Computed values

isolated slab with 6 metal-atom layers built from bulk ferroelectric Pca21 HfO2 in the (001) orientation, polar axis [001], clean surfaces, cell relaxed in plane, unrelaxed areas, surfaces named by the polarization before relaxation by r2SCAN on r2SCAN+rVV10 geometries (remark: not checked against measurements; the film left that phase as it relaxed, and what it became depends on the search) -> surface excess energy per unit area relative to the parent crystal, averaged over both sides 1.354 J m⁻², ΔE vs. bulk monoclinic (P21/c) 430.8 meV per cation, difference in vacuum energy level, positively poled face minus negatively poled face 0.00 eV
free-standing Hf0.5Zr0.5O2 slab (parent phase: tetragonal P42/nmc, orientation: (100), cation layers: 8), indexing cell: 3.6 × 3.6 × 5.2 Å, cation order: alternating Hf/Zr planes, biaxial strain: -1.5%, adsorbates: none by LDA on r2SCAN+rVV10 geometries (remark: not checked against measurements; the film left that phase as it relaxed, and what it became depends on the search) -> surface excess energy per unit area, averaged over both sides and referenced to the equally strained crystal 1.495 J m⁻², energy above the unstrained bulk P21/c phase 495.1 meV per cation, absolute electrostatic potential energy difference between the vacuum regions on either side of the slab 0.00 eV
a free-standing (001) film of 6 cation layers cut from tetragonal (P42/nmc) ZrO2, indexed on a 3.6 × 3.6 × 5.2 Å cell, in-plane lattice relaxed, with areas as cut, bare by r2SCAN on r2SCAN+rVV10 geometries (remark: not checked against measurements; the film left that phase as it relaxed, and what it became depends on the search) -> surface excess energy per unit area relative to the parent crystal, averaged over both sides 0.997 J m⁻², ΔE vs. bulk monoclinic (P21/c) 347.8 meV per cation, absolute electrostatic potential energy difference between the vacuum regions on either side of the slab 0.00 eV